Compound, Space group, Case, Functional, Remark, Electron band mass [m0]
Rb2GeBr2I2, I4/mmm, "(001) biaxial strain, ε = -1%", r²SCAN, -, 0.18
Sr4ZnCdSn4O2S12, P-4, -, HSE06, -, 0.26
LiAg2NbSe4, P-42m, -, HSE06, -, 1.16
C7H5N3S6, P-1, -, LDA, doubtful, 1.97
CsKAu2Cl8, C2, -, WC, doubtful, 7.13
H8N2ClF, F-43m, at 5 GPa, WC, -, 0.43
C4H9Cl2F3O3PTeSb, P2_1/c, -, vdW-DF-cx, -, 1.32
C6H2B2Cl2Se4, P-1, -, r²SCAN+D4, -, 1.18
KAg2PCl6, R3, "(0001) plane strained biaxially by +3%, remaining dimensions unchanged", HSE06, -, 0.89
Cs2Sb2TeSe3, P1, -, PBEsol, -, 0.57
C6H10N4O, P-1, -, HSE06+D3, -, 2.48
Al3BN4, R3m, -, PBEsol, -, 0.38